Q: What does r2SCAN ΔSCF on r2SCAN+rVV10 geometries give for a Br atom (bonded to Al of the surface) of reacted SiBr4 (split into Br3Si (on Al and O) and Br (on Al)) on bare α-Al2O3(0001) (coverage 0.73 per nm²) (remark: not checked against measurements; other products may be lower)?
A: The core-level Br 3d5/2 binding-energy shift (relative to Br bonded to Si in gaseous SiBr4) is -3.43 eV, the initial-state part of the Br 3d5/2 shift (relative to Br bonded to Si in gaseous SiBr4) is -2.85 eV and the final-state (screening) part of the Br 3d5/2 shift (relative to Br bonded to Si in gaseous SiBr4) is -0.58 eV.